First-principles data

crystal  case  theory  remark  quadrupole coupling C_Q of ¹¹⁵In [MHz]
amorphous InGaZnO$_{4}$ generated with a cooling rate of 270 K/ps  In atom (bonded to 6 O; 2.52 Å from the defect) at interstitial H (charge -1; as a hydroxyl; nearest metals Zn at 2.2 Å, Zn at 2.3 Å, In at 2.5 Å, In at 2.6 Å and In at 2.7 Å)  LAK on r2SCAN geometries  such values missed their lab check, which had only other elements; a learned potential made the glass; metals trap two of the electrons, and in HSE06 such forms are almost never as stable as charge +1; includes a lasting rearrangement of the glass; the sign means little, as η is near 1  -99